Calculated properties

[LDA] Pd2Au5AgHg intermetallic [P-1], P-1 order with 100% unlike pairs: electronic DOS in a window of about ±0.4 eV centered on the Fermi energy = 0.339 states/eV per atom
[HSE] Na2SnTe3 [Cmc21], on the lattice of Ag2SnTe3: computed direct gap Eg,dir = 1.397 eV
[HSEsol] Ag4AlSnSb2 (silver aluminum tin antimonide) [P-4m2], on the lattice of Ag4InSnSb2: electronic DOS in a window of about ±0.2 eV centered on the Fermi energy = 0.244 states/eV per atom
[PET-OMat-S (machine-learned potential)] In3S4 [C2/m]: Voigt–Reuss–Hill shear modulus = 21.65 GPa, isotropic Young's modulus in the Voigt–Reuss–Hill (VRH) scheme = 55.39 GPa, relative energy vs. the Fd-3m polymorph = 18.67 meV/atom, Hill-averaged Poisson ratio = 0.279, vL (polycrystal) = 3.881 km s⁻¹, polycrystalline shear wave velocity = 2.148 km s⁻¹
[r²SCAN] TaNi3Si2 (tantalum nickel silicide) [C2/m]: ρ_calc = 9.297 g/cm3, average nearest-neighbour interatomic distance = 2.284 Å, cell parameter a = 14.78 Å, b = 3.601 Å, lattice constant c = 8.780 Å, ∠(a, c) of the conventional cell = 108.7 °
[LDA] Zr4S2Se5Te [P3m1], +1.5% biaxial strain in the (0001) plane (remark: doubtful): electronic DOS in a window of about ±0.4 eV centered on the Fermi energy = 0.270 states/eV per atom
[HSE] Sr2Ag2MnO2Se2 [I4/mmm] (remark: doubtful: it includes the strain energy of another functional's geometry): E_form = -1.61 eV atom⁻¹
[r²SCAN] Zn2CdSe3 (zinc cadmium selenide) [Cmc21], on the lattice of Zn2CdS3: average nearest-neighbour interatomic distance = 2.372 Å, mean bond length between the Se site and its 4 nearest neighbours = 2.407 Å
[HSE] Ca2Pt4AgSb3 [P-4m2] (remark: doubtful): electronic DOS in a window of about ±0.2 eV centered on the Fermi energy = 0.317 states/eV per atom
[r²SCAN] ScMnTiSi2 (scandium manganese titanium silicide) [C2/m]: volume = 15.3 Å^3/atom
[r²SCAN] NiCo3Ge3Si [R3], -0.8% biaxial strain in the (10-10) plane: lattice constant c = 7.795 Å, ρ_calc = 8.583 g/cm3, average nearest-neighbour interatomic distance = 2.341 Å, smallest first-neighbour distance of germanium = 2.350 Å, longest Ge–X distance (X = first-shell neighbor) = 2.863 Å, εzz (z normal to the (10-10) plane) = 0.651 %
[r2SCAN-L] MoWSi2C4 [P3m1]: volume = 11.5 Å^3/atom
[PET-OMAD-S (machine-learned potential)] K2PdS2 (potassium palladium sulfide) [Immm]: E_form = -0.95 eV atom⁻¹
[r2SCAN+D3(BJ)] C10H9N3 [P-1], at 2 GPa (remark: doubtful: the cell isn't fully relaxed): hole eff. mass (directional harmonic avg.) = 2.311 m₀
[LDA] Y2MnZrS6 (yttrium manganese zirconium sulfide) [R3], +1.6% biaxial strain in the (10-10) plane: magnetization M = 0.50 μB/atom
[PET-OMAD-S (machine-learned potential)] TaW3Si8 (tantalum tungsten silicide) [C2/m], +2.4% shear strain between [001] and [010]: E(ε) − E(0) = 3.796 meV/atom, shearing stress = 3.683 GPa
[r²SCAN] IrPdGe (iridium palladium germanide) [P4/nmm], +2% biaxial strain in the (100) plane: computed Eg = 0.00 eV
[HISS] TaVTi2Se8 (tantalum vanadium titanium selenide) [P-1], on the lattice of TaVSn2Se8: maximum local spin moment = 1.968 Bohr magnetons
[LDA] Fe5Al3 [Cmmm], +1.5% uniaxial strain along [001]: computed Eg = 0.00 eV
[r²SCAN] InAl4N2P3 [I-4m2], on the lattice of GaAl4N2P3: average nearest-neighbour interatomic distance = 2.111 Å, mean bond length between the In site and its 4 nearest neighbours = 2.429 Å
[PET-OMat-S (machine-learned potential)] Ti2Pb3 intermetallic [Fdd2]: lowest optical-branch frequency at the BZ center (negative for an imaginary mode) = 40.43 cm⁻¹
[HSE06@PBE] RbPbBr3 (rubidium lead bromide) [Pnma], on the lattice of CsPbBr3: computed Eg = 3.69 eV
[HSE] Hg3S2Se [P63mc], +1% biaxial strain in the (0001) plane: E(ε) − E(0) = 1.578 meV/atom, average of the two in-plane principal stresses (tension taken as positive) = 0.948 GPa
[r2SCAN+rVV10] Ti5Mo [P6/mmm]: electronic DOS in a window of about ±0.2 eV centered on the Fermi energy = 1.023 states/eV per atom